* TiGeO4 in P2/c: PBEsol volume 9.7 Å³/atom